First-principles data

| Formula | Case | Theory | Remark | Result |
|---|---|---|---|---|
| amorphous SiO2 surface with an OH density of 4.1 nm⁻² | reaction [C2H3O2]* + WF6 → F* + [C2H3O2]WF5 at a full inhibitor layer of acetic acid (bound by AcOH + OH* → C2H3O2* + H2O; 3.4 per nm²), less one molecule per cell,, 1.45 nm² surface unit cell | r²SCAN+rVV10 | an unconfirmed saddle; one patch of a glass that a learned potential made; the slab has a lower form | reacting W-O distance at the transition state 2.05 Å; reacting F-Si distance at the transition state 2.00 Å; reacting W-F distance at the transition state 2.06 Å; reacting O-Si distance at the transition state 2.80 Å |
| amorphous Al2O3 surface with an OH density of 7.2 nm⁻² | reaction WF6 → WF5* + F* at a full inhibitor layer of acetic acid (bound by AcOH + OH* → C2H3O2* + H2O; 5.4 per nm²), less one molecule per cell,, 1.11 nm² surface unit cell | r²SCAN+rVV10 | a surface atom is drawn up, over an unknown barrier; one patch of a glass that a learned potential made; the reference layer relaxed to a lower form; the slab has a lower form | reacting W-O distance at the transition state 1.84 Å; reacting F-Al distance at the transition state 1.81 Å; reacting W-F distance at the transition state 2.73 Å |